Task: estimate the PET-OMat-S (machine-learned potential) result for Al3IrCoNi in #99.
Answer: compression modulus 183 GPa

Task: estimate the DFT (PBE) result for a two-dimensional crystal of Sn2SO (-2% equibiaxial in-plane strain).
Answer: theoretical energy band gap 1.36 eV